Simulation summary

monoclinic As₅Te₇I (space group Cm) by r2SCAN+SOC (remark: The undoped crystal's own electrons and holes change the coefficient by 10 μV/K or more up to 10¹⁹ per cm³ at 600 K and up to 10²⁰ at 900 K, and the second set's often at heavier doping and lower temperature too. Those values, of which some even have their sign reversed, hang on the gap, and on giving electrons and holes the same relaxation time. r2SCAN usually makes a gap too narrow. HSE06 gives these bands a gap of 0.57 eV) => ni at 300 K 2.2e+16 cm⁻³, ni at 600 K 2.9e+18 cm⁻³, ni at 900 K 1.9e+19 cm⁻³
monoclinic Mg₃Zr₂TiN₆ (space group C2/m) by r2SCAN+SOC (remark: The undoped crystal's own electrons and holes change the coefficient by 10 μV/K or more up to 10¹⁸ per cm³ at 900 K, and the second set's often at heavier doping and lower temperature too. Those values hang on the gap, and on giving electrons and holes the same relaxation time. r2SCAN usually makes a gap too narrow. HSE06 gives these bands a gap of 1.72 eV) => ni at 600 K 2.5e+15 cm⁻³, ni at 900 K 2e+17 cm⁻³
orthorhombic Ba₂SrBi₂ (space group Cmc2₁) by r2SCAN+SOC (remark: The undoped crystal's own electrons and holes change the coefficient by 10 μV/K or more up to 10¹⁹ per cm³ at 900 K, and the second set's often at heavier doping and lower temperature too. Those values hang on the gap, and on giving electrons and holes the same relaxation time. r2SCAN usually makes a gap too narrow. HSE06 gives these bands a gap of 0.88 eV) => ni at 600 K 2.5e+16 cm⁻³, ni at 900 K 6.9e+17 cm⁻³
orthorhombic Cu₂CdSnTe₂S₂ (space group Fmm2) by r2SCAN+SOC (remark: The undoped crystal's own electrons and holes change the coefficient by 10 μV/K or more up to 10¹⁹ per cm³ at 300 K, up to 10²⁰ at 600 K and up to 10²⁰ at 900 K, and the second set's often at heavier doping and lower temperature too. Those values, of which some even have their sign reversed, hang on the gap, and on giving electrons and holes the same relaxation time. r2SCAN usually makes a gap too narrow. HSE06 gives these bands a gap of 0.53 eV) => ni at 300 K 1.5e+18 cm⁻³, ni at 600 K 1.1e+19 cm⁻³, ni at 900 K 3.2e+19 cm⁻³